First-principles data

r²SCAN gives the (010) surface of FePt3V2 [Cmmm, no. 65] (22.6 Å thick film) (remark: not the ground state; doubtful: the cells may be in different spin or electronic states, so their differences needn't come from the stated change) a vacuum work function of 4.7 eV.
r²SCAN predicts that the (110) surface of PdTa [P4/mmm, no. 123] (3.9 Å thick film) has a vacuum work function of 4.1 eV.